Crystal; System; Method; Remark; Result
clean, 2×1-reconstructed (001) face of silicon; "band of the scissor of SiH2 bonded to Si (mixed with the scissor of SiH2 bonded to two Si; one mode per cell) at the reacting site after the step Si2H6(g) → Si2H5* + H* (at the two atoms of one dimer (bare Si and bare Si)), computational cell 2.4 nm² in area"; r²SCAN+rVV10; "not checked against measurements; the product may have lower forms"; IR intensity per cell with the field normal to the surface 0.4 km/mol
the reactant complex of the gas-phase ligand exchange MoCl5 + Al(C2H5)3 → Mo(C2H5)Cl4 + Al(C2H5)2Cl; doublet; ωB97X-D3(BJ); -; "Mo–Cl distance (bond broken in the reaction) 2.35 Å; MBO(Mo–Cl) for the bond broken during the reaction 0.91; Al–C distance (bond broken in the reaction) 1.97 Å; MBO(Al–C) for the bond broken during the reaction 1.02; d(Mo–C) for the bond formed by the reaction 4.26 Å; molybdenum-carbon bond order from Mayer analysis for the bond that the reaction forms 0.00"